First-principles data

Compound & Symmetry & System & Theory & Remark & Result \\
\hline
CdSnTe2 & Cmmm & +4.5% shear strain between [010] and [001] & DFT (PBE) & doubtful & N(E) within ~0.4 eV of E$_{F}$ 0.217 states/eV per atom \\
tetragonal Eu-Bi compound EuBi$_{3}$ & P4/mmm & +1.5% biaxial strain in the (001) plane & PET-OMat-S (machine-learned potential) & - & strain energy 0.996 meV per atom; mean in-plane normal stress in the tension-positive convention 0.206 GPa \\
trigonal MgCd$_{3}$Zn$_{2}$S$_{6}$ (magnesium cadmium zinc sulfide) & P3m1 & +2% biaxial strain in the (0001) plane & DFT (PBEsol) & - & CBM effective mass 0.14 m0 \\
rhombohedral La$_{3}$ScO$_{6}$ (lanthanum scandium oxide) & R$\bar{3}$ & - & DFT (PBE) & - & theoretical E$_{g}$ 4.0 eV \\
trigonal GeBiSb$_{3}$S$_{7}$ & P3m1 & - & HSE06@PBE & - & theoretical E$_{g}$ 0.8 eV \\
cubic Ni-W compound NiW$_{3}$ & Fm$\bar{3}$m & - & EAM (force field) & - & volume per atom 15 Å^3/atom \\
monoclinic ordered Ge$_{0.5}$Si$_{2.5}$N$_{4}$ & Pm & - & r2SCAN meta-GGA & - & reciprocal of the direction-averaged inverse hole effective mass 1.073 m0 \\
monoclinic LiPbFe$_{2}$F$_{9}$ (lithium lead iron fluoride) & C2/c & - & r2SCAN meta-GGA & - & max. atomic spin moment m$_{s}$ 4.270 μB \\
BaAg2O2 & P-3m1 & - & r2SCAN meta-GGA & - & formation energy per atom -1.1 eV per atom \\
CaFe4Sb12 & Im-3 & - & RPBE & doubtful & N(E) within ~0.4 eV of E$_{F}$ 0.511 states/eV per atom; spin polarization near the Fermi level -68.89 % \\
monoclinic HgSCl & P2$_{1}$/m & - & PET-OMat-S+D3(BJ) (machine-learned potential) & - & formation energy per atom -0.4 eV per atom \\
PtCu4 & R-3m & +0.5% biaxial strain in the (0001) plane & WC & - & N(E) within ~0.2 eV of E$_{F}$ 0.331 states/eV per atom; strain energy 0.946 meV per atom; mean in-plane normal stress in the tension-positive convention 2.118 GPa \\
phi-AgIn$_{2}$ & I4/mcm & +3.6% biaxial strain in the (100) plane, other dimensions held & DFT (PBE) & - & N(E) within ~0.2 eV of E$_{F}$ 0.438 states/eV per atom; mean in-plane normal stress in the tension-positive convention 3.160 GPa \\
tetragonal AgScO$_{2}$ (silver scandium oxide) & P4/mmm & - & r2SCAN meta-GGA & doubtful: it includes the strain energy of another functional's geometry & formation energy per atom -1.8 eV per atom \\
monoclinic IrPtNi$_{2}$Si$_{4}$ (iridium platinum nickel silicide) & Pm & -1% biaxial strain in the (100) plane & DFT (PBE) & - & largest Ir–ligand distance in the first coordination shell 2.817 Å; strain component in the direction normal to (100) 0.976 % \\
L12 FePd$_{3}$ & - & - & CHGNet 0.3.0 (machine-learned potential) & without LO-TO splitting & highest Γ-point phonon frequency 167 1/cm \\